Simulation summary

aqueous species Ir(C2O4)(H2O)4⁺, octahedral, singlet, ligand bound by 2 carboxyl O; ligand, in any protonation state: oxalate; ωB97M-V/SMD//B3LYP-D4 with no outer waters; intrinsic atomic orbital charge on Ir 1.37 e; intrinsic atomic orbital charge on the oxalate ligand -1.32 e; mean intrinsic atomic orbital charge per water ligand 0.24 e; intrinsic atomic orbital charge on the most positive H 0.453 e